Calculated properties

With r2SCAN molecular dynamics, we obtain for the recoil ejection of RuCl from the surface of initially clean Ru(0001) with 5.3 Cl atoms added per nm² (kick along the outward normal to the group fragment of 1 Ru and 1 Cl as a whole with ligands that it shared with its neighbours, which has 9 Ru-Ru and 2 Cl-Ru bonds to the surface and whose Ru lies 1.96 Å below the highest atom, 0.76 nm² cell at 0 K, one trajectory after a recoil of 9.321 eV) a kinetic energy of the fragment of 1 Ru and 1 Cl along the normal (at 153.76 fs) of 1.08 eV, a kinetic energy of the fragment of 1 Ru and 1 Cl along the normal (at 198.42 fs) of 0.64 eV and a kinetic energy of the fragment of 1 Ru and 1 Cl along the normal (at 256.47 fs) of 0.39 eV.